First-principles data

When Mo on Ti's site in rutile TiO2 (P42/mnm) (charge 0, spin 1, about C2h symmetry, nucleus: Ti with 6 O at 1.93 to 2.00 Å, 3.59 Å from the atom with the most spin, mean of 2 alike) is calculated with DD-PBE0 on HSE06 geometries (remark: hardly checked against measurements for such a metal), the A$_{iso}$(⁴⁷Ti) is -1.98 MHz and the ⁴⁷Ti anisotropic hyperfine coupling b (A∥ = a + 2b) is -0.33 MHz.
We ran DD-PBE0 on HSE06 geometries on Si$_{\mathrm{Hf}}$-Ti$_{\mathrm{Hf}}$ in monoclinic hafnium(IV) oxide (P2$_1$/c, No. 14) (charge +1, spin 1/2, about C1 symmetry, nucleus: Ti with 6 O at 1.81 to 2.28 Å, part of the defect, 3.16 Å from the atom with the most spin) (remark: transition-metal guests' couplings missed their lab check; a lower, rearranged state exists) and found that its A$_{iso}$(⁴⁷Ti) is 0.17 MHz and its ⁴⁷Ti anisotropic hyperfine coupling b (A∥ = a + 2b) is -0.09 MHz.
When Ca$_{\mathrm{Zr}}$-Ti$_{\mathrm{Zr}}$ in monoclinic zirconium(IV) oxide (charge -1, spin 1/2, about C1 symmetry, nucleus: Ti with 6 O at 1.84 to 2.15 Å, part of the defect, 2.83 Å from the atom with the most spin) is calculated with r2SCAN on HSE06 geometries (remark: transition-metal guests' couplings missed their lab check; this charge is never the stable one; in a test radical the isotropic part was over 25% off the all-electron value), the A$_{iso}$(⁴⁷Ti) is 3.08 MHz and the ⁴⁷Ti anisotropic hyperfine coupling b (A∥ = a + 2b) is -0.15 MHz.
We ran PBEsol on HSE06 geometries on Si on C's site next to Ti on Si's site in 4H-SiC (P63mc) (4H polytype, charge +3, spin 1/2, on the quasi-cubic site of C and the quasi-cubic site of Si, about Cs symmetry, nucleus: Ti with 2 Si at 2.25 to 2.29 Å and 4 C at 2.33 to 2.63 Å, part of the defect and with the most spin) (remark: transition-metal guests' couplings missed their lab check; the ground state is unsure; much of the isotropic part may be the PAW potential's error; the orbital term is left out, and may be large) and found that its A$_{iso}$(⁴⁷Ti) is 13.7 MHz.
When Ni on Ti's site in tetragonal SrTiO3 (I4/mcm) (charge -1, spin 1/2, about C1 symmetry, nucleus: Ti with 6 O at 1.84 to 2.04 Å, 3.88 Å from the atom with the most spin, mean of 2 alike) is calculated with r2SCAN on HSE06 geometries (remark: hardly checked against measurements for such a metal; some of the distortion may be the host's own; in a test radical the isotropic part was over 25% off the all-electron value), the A$_{iso}$(⁴⁷Ti) is -8.90 MHz and the ⁴⁷Ti anisotropic hyperfine coupling b (A∥ = a + 2b) is -1.12 MHz.